Computed values

initially bare Si0.5Ge0.5(100), with buckled dimers (p(2×2)), after adsorbing 6.5 HF per nm², removal of one surface atom as GeF4(g), cell area 1.23 nm² by HSE06//r2SCAN+rVV10 (remark: not checked against measurements; a rebuilt layer, which a real surface needn't reach; an upper bound; one random arrangement of the alloy) -> E_rem, lowest value among the sites found, any ligands sourced from the surface 6.07 eV
wurtzite Al₀.₇₅Sc₀.₂₅N doped with 16.7% Y on the cation sites, (0001)-oriented film at -3% biaxial strain, single Al₂₈Sc₁₂Y₈N₄₈ special quasirandom structure by r2SCAN+rVV10 -> crystal volume per cation-sublattice site 24.01 Å3, c/a lattice parameter ratio 1.614, mean u parameter 0.3835, average in-plane stress (positive = tensile, negative = compressive) -7.9 GPa
amorphous InGaZnO₄ quenched at 270 K/ps, O atom (bonded to 3 In and 1 Zn at 2.07 to 2.24 Å), pristine, quenched model 1 by LAK on r2SCAN geometries (remark: such values missed their lab check; a learned potential made the glass) -> C_Q(¹⁷O) 3.42 MHz
bare monoclinic ZrO₂(1̄11) substrate, ordered monolayer of the thiol C2H6S (R-SH → RS* + H*, R = ethyl, H* on a surface anion), areal density 4.51 nm⁻², 2-molecule supercell by rev-vdW-DF2 (remark: protons moved, so the layer isn't quite the equation's product) -> mean molecule–substrate bond count 1.5 per molecule, mean S_ads–Zr_surf bond length 2.81 Å
pyrrole adsorbed on amorphous SiO2 with 4.1 Si-CH3 per nm², molecular adsorbate, areal density 0.69 nm⁻² by r2SCAN+rVV10 (remark: one small patch, and a learned potential made the glass) -> E_def(surface) 0.03 eV, adsorbate strain energy (distortion/interaction analysis) 0.01 eV, interaction term of the adsorption energy, with adsorbate and surface in their deformed geometries -0.72 eV, nonlocal dispersion contribution to the adsorption energy -0.38 eV
MoO3 adsorbed on Mo(111) by rev-vdW-DF2 -> zero-point energy change on adsorption (ΔZPE) 0.04 eV, q_Bader(ads) -1.41 e, ΔWF on adsorption, 1.2 nm² per adsorbate 0.42 eV, largest harmonic frequency of the adsorbed species 654 cm^-1
molecular N₂ at an interstitial site in a-In-Ga-O (In:Ga atomic ratio 1:2), at a void-edge site hosting molecular N₂ at q = 0, one N coordinated to In at 2.62 Å, the other not metal-coordinated, EF = EC, N₂ gas reference by HISS (remark: a learned potential made the glass; not checked against measurements; without dispersion; one site in one model) -> energy required to form the defect in charge state 0 1.99 eV
Si₃N₄, PKA on the N sublattice, β-Si3N4 structure, on a threefold axis, bonded to 3 Si, 182-atom cell at 0 K, kicked along [-0.81 1 -0.19 -0.42], 18° from pointing at a bonded neighbour, on a line that passes 0.6 Å from the Si atom 1.6 Å ahead, one trajectory after a recoil of 32.6 eV by r2SCAN molecular dynamics -> E_kin of the PKA at 291.49 fs 0.03 eV
pristine W(110), reaction Mo(PhEt)2 → C16H19Mo* + H* (by C-H scission; Mo(PhEt)2 = bis(ethylbenzene)molybdenum) at a full inhibitor layer of acetic acid (bound by AcOH → C2H3O2* + ½ H2; 7.4 per nm²), less one molecule per cell,, supercell area of 1.48 nm² by r2SCAN+rVV10 (remark: an unconfirmed saddle) -> TS bond length of the reacting C–H pair 1.71 Å, TS bond length of the reacting H–W pair 1.78 Å, TS bond length of the reacting C–W pair 2.51 Å
4H-SiC, point defect Feᵢ, N↑ − N↓ equivalent to 0 μB at q = +2 and 1 μB at q = +1, higher-lying local minimum at q = +1 by r2SCAN + one-dimensional multiphonon theory with HSE06 coupling (remark: such values missed their lab check badly, and real capture can be far faster) -> direct MPE hole capture cross section at room temperature (initial charge +1) 3e-20 cm²
gas-phase dissociative electron attachment e⁻ + Ir(acac)(C2H4) → Ir(C2H4) + acac⁻, acac: acetylacetonato by B2GP-PLYP-D3(BJ)//ωB97X-D3(BJ) (remark: not checked against measurements) -> thermodynamic energy threshold E_thr at 0 K 0.98 eV
2H-stacked WS₂ (P63/mmc) in which bromine substitutes for 1% of the sulfur atoms (impurity density 3.7×10²⁰ cm⁻³), layered bulk, neutral dopants in a periodic supercell, undoped r2SCAN+rVV10 lattice parameters, without SOC by TASK on r2SCAN+rVV10 geometries (remark: not checked against measurements; its carriers are neither clearly free nor bound) -> energy of the conduction valley at 0.25 of the way from K to H relative to the band edge (undoped host) 0.022 eV
gaseous Si(SiH3)F2, name: difluoro(silyl)silicon by ωB97X-D3(BJ) -> q_Hirshfeld(central Si) 0.34 e, summed Hirshfeld charge of the atoms in the silyl ligand 0.06 e, partial charge per F atom (Hirshfeld) -0.20 e, Hirshfeld spin population on the central Si atom 0.69, integrated Hirshfeld spin density on the silyl group 0.19, per-atom F Hirshfeld spin population 0.06
clean Si-Co-Si trilayer-terminated CoSi₂(111), surface Co atom (bonded to 7 Si, and to Si of the adsorbate; 0.5 Å below the adsorbate-free surface's top heavy atom) beside reacted SiH3(NEt2) (split into C4H12NSi (on Co and Si) and H (on Co and Si)), surface concentration Γ = 0.91 nm⁻² by r2SCAN on r2SCAN+rVV10 geometries (remark: other products may be lower) -> ground-state partial charge on Co from Bader analysis -1.19 e, Bader charge on Co in the core-hole state, including the charge of the hole -0.88 e
SiO2 on Si0.75Ge0.25(110) strained to Si, Si dangling bond (backed by three Si, a centre of the Pb family) with N in place of the Si near the interface, 0.8 Å into the Si0.75Ge0.25 from interface 2 by HISS (remark: one site in one model; one charge is only metastable; the same calculation in HSE06 missed its lab check) -> (0/-2) charge transition level above the VBM of Si₀.₇₅Ge₀.₂₅ 2.18 eV
surface reaction IrCl(CO)₃* + O* ⟶ IrCl(CO)₂* + CO₂* on the Ir(111) slab by harmonic transition-state theory on RPBE//rev-vdW-DF2 (remark: the saddle is only one stage's, and another may be higher; DFT didn't follow the whole path) -> log10 k_fwd (s⁻¹ per site, unit coverages) at 200 °C -0.7, log10 k_fwd (s⁻¹ per site, unit coverages) at 300 °C 1.7, log10 k_fwd (s⁻¹ per site, unit coverages) at 400 °C 3.3, log10 of the reverse reaction rate per site in s⁻¹ at unit coverages and 300 °C -4.0
Cl-passivated 2×1 Si(100) surface with each dimer atom capped by a single Cl, recoil ejection of Cl from the surface, kick 50° from the outward normal at a random open azimuth to the Cl atom, which has 1 Cl-Si bond to the surface and is outermost, 1.18 nm² cell at 0 K by RPBE on r2SCAN geometries (remark: the same calculation in r2SCAN missed its lab check on differences between elements' cohesive energies) -> unrelaxed removal energy of neutral Cl (all atoms fixed) 3.78 eV
the aqueous equilibrium [Ru(H2O)6]³⁺ + C6H5O3⁻ ⇌ [Ru(C6H5O3)(H2O)4]²⁺ + 2 H2O, ligand, in any protonation state: maltolate by ωB97M-V/SMD//B3LYP-D4 with no outer waters (remark: this method missed its lab check; the method's mean absolute error on like measurements is 8.1 log units) -> log10 of the complex formation constant at 25 °C 30.6, standard-state reaction Gibbs free energy (25 °C) -174.5 kJ/mol
HCl-adsorbed aminated monoclinic HfO₂(001) (3.8 HCl/nm² on a surface with 3.8 bridging NH₂/nm² and 3.8 bridging OH/nm²), removal of one surface atom as H2O(g), cell area 1.05 nm² by HSE06//r2SCAN+rVV10 (remark: not checked against measurements; a rebuilt layer, which a real surface needn't reach; an upper bound; the starting surface has a lower form) -> E_rem, lowest value among the sites found, any ligands sourced from the surface 1.89 eV
originally unterminated anatase TiO₂(101) in which 1.7 oxygen atoms per nm² have each been exchanged for 2 bromine, cell area 1.16 nm² by HSE06//r2SCAN+rVV10 -> vacuum level offset between the modified and unmodified surfaces (modified minus unmodified), referenced to the bulk-like region of the slab 0.81 eV
Rh in Fm-3m, in compression along [111], other stresses relaxed by r2SCAN meta-GGA (remark: not checked against measurements; run without spin, though a magnetic state lies lower at the highest stress; in r2SCAN an instability sets in before the peak) -> ideal strength in compression (first peak of true stress vs. strain) 76.1 GPa, compressive engineering strain at peak stress 15 %, theoretical strength as a fraction of the modulus of elasticity E 0.158
NiSi(201) in Pnma, outer planes as cut: Si/Ni/Si/Ni at depths of 0.0/0.4/0.5/0.6 Å, axes: 5.2 × 3.4 × 5.6 Å by rev-vdW-DF2 (remark: not checked against measurements) -> workfunction 4.94 eV; vs experiment: NiSi (Pnma): work function 4.84 eV
the third transition state in the aqueous cleavage of the Hf-O bond of HfF3-OSi(OH)3 (a cluster model of a silicate of Hf) by HF2⁻, 3 further explicit waters, etchant at 1 mol/L, a path on which the metal first binds the new group; at this point: Hf-O breaks by ωB97M-V/SMD//B3LYP-D4 -> WBI(Hf–O_leaving) 0.10, central Hf atomic charge (IAO) 1.90 e, IAO partial charge of the leaving oxygen atom -0.92 e
dissociative (e,2e) reaction of gas-phase MoH₂F₄ leading to neutral MoHF₄ and the H⁺ ion by CCSD(T)//ωB97X-D3(BJ) (remark: not checked against measurements) -> thermodynamic energy threshold E_thr at 0 K 15.19 eV
Al3Zr in Pm-3m, Zr vacancy by r2SCAN + dilute-defect thermodynamics with r2SCAN vibrations (remark: this method missed its lab check on diffusion in compounds) -> lg cd at thermal equilibrium, 400 °C, stoichiometric material, cd per lattice site -5.7, log10 ceq (per lattice site) at 400 °C, Al-rich by 0.2 at.% -2.6, log10 ceq (per lattice site) at 400 °C, Zr-rich by 0.2 at.% -8.9
gas-phase ion-pair formation e⁻ + SiH3(OSiMe3) → SiH2(OSiMe3)⁺ + H⁻ + e⁻ by B2GP-PLYP-D3(BJ)//ωB97X-D3(BJ) (remark: not checked against measurements) -> thermodynamic energy threshold E_thr at 0 K 9.95 eV
gas-phase dissociative electron attachment e⁻ + AlH2(hmds) → AlH2 + hmds⁻, hmds: bis(trimethylsilyl)amido by ωB97M-V//ωB97X-D3(BJ) (remark: not checked against measurements) -> thermodynamic energy threshold E_thr at 0 K 2.25 eV
CH₂OH* → CHOH* + H* on Pt(111) by rev-vdW-DF2 (remark: not checked against measurements) -> reaction energy with each species adsorbed separately -0.26 eV
hydrogenated amorphous silicon carbide (a-SiC:H, 42 at.% H, Si₄₀C₄₄H₆₀ cell), reaction Si-C + HF → Si-F + H-C of one molecule with one Si-C bond, at one typical 1.92 Å bond of the attacked SiC4 unit, leaving-group C attached to 2 H and 2 Si, its other bonds at 103°, 109° and 120° to this one by PBE0-D3(BJ) on r2SCAN+rVV10 geometries (remark: barely checked against measurements; the glass is a bond-switching model; probably about 0.2 eV too low, to judge by coupled cluster on molecules; the highest of 2 saddles) -> transition state energy ETS (referenced to the free gas and pristine glass) 2.13 eV, barrier height from the molecule's lowest-energy configuration adjacent to the bond 1.65 eV
acetylacetone (enol) adsorbed on Ru(0001), with a quarter layer of O in hcp hollows (2×2), molecular adsorbate, areal density 0.99 nm⁻² by r2SCAN+rVV10 -> E_def(surface) 0.06 eV, adsorbate strain energy (distortion/interaction analysis) 0.19 eV, interaction term of the adsorption energy, with adsorbate and surface in their deformed geometries -1.56 eV, nonlocal dispersion contribution to the adsorption energy -0.48 eV
clean cobalt (0001) surface, ordered monolayer of the carboxylic acid C13H26O2 (R-COOH → RCOO* + ½ H2, R = dodecyl), areal density 3.81 nm⁻², 1-molecule supercell by rev-vdW-DF2 (remark: this kind of calculation missed its lab check) -> monolayer thickness (top atom of the uncoated surface to top atom of the molecules, excluding H) 13.4 Å
F-covered fcc Cu(100), 7.8 F atoms nm⁻², random deposition followed by annealing, averaged over 2 configurations, surface cell area 102 Å² by LAK + Boltzmann transport (remark: the same calculation in r2SCAN missed its lab check) -> complement of the specularity parameter, 1 - p (0 for specular scattering) 0.382, (ρ_film − ρ0)·t/2 for a thick film with two identical surfaces 4.36 μΩ cm nm